{"formula": "clean AlAs(001) c(4×4)β", "case": "reaction Al(CH3)3(g) → Al(CH3)2* + CH3* (dissociative adsorption) at the two atoms of one dimer (bare As and bare As), the dimer sits at the centre of its block, 1.28 nm² lateral cell", "xc": "r²SCAN+rVV10", "d(Al–As) of the new bond in the product [Å]": 2.52, "d(C–As) of the new bond in the product [Å]": 1.96}